Calculated properties

According to DFT-r2SCAN, Sb2Zn (C2/c) has a thermal-conductivity-weighted median phonon mean free path at room temperature from r2SCAN BTE calculations of 154.6 nm and a Γ_4ph/Γ_total of heat-carrying phonons at room temperature (r2SCAN, BTE) of 12.5 %.

At the DFT-r2SCAN level, CoSbZr (P6_3mc) shows a thermal-conductivity-weighted median phonon mean free path at room temperature from r2SCAN BTE calculations of 33.2 nm and a Γ_4ph/Γ_total of heat-carrying phonons at room temperature (r2SCAN, BTE) of 4.0 %.

According to r2SCAN+rVV10, S3V (P2_1/m) has a thermal-conductivity-weighted median phonon mean free path at room temperature from r2SCAN BTE calculations of 28.6 nm, a Γ_4ph/Γ_total of heat-carrying phonons at room temperature (r2SCAN, BTE) of 13.0 % and a r²SCAN+vdW ratio κph(50 nm grains)/κph(bulk) at room temperature of 59 %.

According to DFT-r2SCAN, MoO6Sr3 (P2_1/c) has a thermal-conductivity-weighted median phonon mean free path at room temperature from r2SCAN BTE calculations of 2.7 nm and a Γ_4ph/Γ_total of heat-carrying phonons at room temperature (r2SCAN, BTE) of 14.0 %.

According to DFT-r2SCAN, As5Sn2 (P-1) has a thermal-conductivity-weighted median phonon mean free path at room temperature from r2SCAN BTE calculations of 32.8 nm and a Γ_4ph/Γ_total of heat-carrying phonons at room temperature (r2SCAN, BTE) of 14.8 %.

At the DFT-r2SCAN level, LiVS2 (P31m) shows a thermal-conductivity-weighted median phonon mean free path at room temperature from r2SCAN BTE calculations of 17.2 nm and a Γ_4ph/Γ_total of heat-carrying phonons at room temperature (r2SCAN, BTE) of 11.9 %.

According to DFT-r2SCAN, Aurivillius-phase Bi2O9W2 (Pbcn) has a thermal-conductivity-weighted median phonon mean free path at room temperature from r2SCAN BTE calculations of 3.9 nm and a Γ_4ph/Γ_total of heat-carrying phonons at room temperature (r2SCAN, BTE) of 13.0 %.

According to DFT-r2SCAN, aluminum trifluoride (P4/nmm) has a thermal-conductivity-weighted median phonon mean free path at room temperature from r2SCAN BTE calculations of 7.3 nm and a Γ_4ph/Γ_total of heat-carrying phonons at room temperature (r2SCAN, BTE) of 11.5 %.